First-principles data

At the Stillinger-Weber (force field) level, the zinc cadmium sulfide ZnCdS2 (P-4m2) shows an energy relative to the composition-weighted average of ZnS and CdS in their F-43m forms of 18.29 meV per atom.